With r2SCAN meta-GGA, we obtain for Mg3ZnO2S2 (C2) a lowest optical phonon at the zone centre (negative if imaginary) of 127.6 cm⁻¹, a mean electronic relative permittivity of 3.963 and a long-wavelength refractive index (mean over directions) of 1.991.

With r2SCAN meta-GGA, we obtain for SrCa2TeO6 (R-3, no. 148) a lowest optical phonon at the zone centre (negative if imaginary) of 145.0 cm⁻¹, a mean electronic relative permittivity of 3.324, a long-wavelength refractive index (mean over directions) of 1.823 and a birefringence (extraordinary less ordinary index) of 0.000.